Simulation summary

Task: estimate the r²SCAN result for N on O's site next to interstitial Li in monoclinic HfO2 (P21/c) (remark: N_O–Li_i(+6) may not be converged; N_O(+5) may not be converged).
Answer: E$_{bind}$ (positive if bound) for ($\mathrm{N_{O}}$–$\mathrm{Li_{i}}$)$^{6+}$ formed from $\mathrm{N_{O}}^{5+}$ + $\mathrm{Li_{i}}^{1+}$ -0.31 eV

Q: What does HSE give for Y on Al's site next to Zn on Al's site in alpha-Al2O3 (R-3c)?
A: The E$_{bind}$ (positive if bound) for ($\mathrm{Y_{Al}}$–$\mathrm{Zn_{Al}}$)$^{2+}$ formed from $\mathrm{Y_{Al}}^{1+}$ + $\mathrm{Zn_{Al}}^{1+}$ is 0.13 eV, the E$_{bind}$ (positive if bound) for ($\mathrm{Y_{Al}}$–$\mathrm{Zn_{Al}}$)$^{1+}$ formed from $\mathrm{Y_{Al}}^{0}$ + $\mathrm{Zn_{Al}}^{1+}$ is 0.43 eV, the E$_{bind}$ (positive if bound) for ($\mathrm{Y_{Al}}$–$\mathrm{Zn_{Al}}$)$^{0}$ formed from $\mathrm{Y_{Al}}^{0}$ + $\mathrm{Zn_{Al}}^{0}$ is 0.32 eV and the E$_{bind}$ (positive if bound) for ($\mathrm{Y_{Al}}$–$\mathrm{Zn_{Al}}$)$^{1-}$ formed from $\mathrm{Y_{Al}}^{0}$ + $\mathrm{Zn_{Al}}^{1-}$ is 0.08 eV.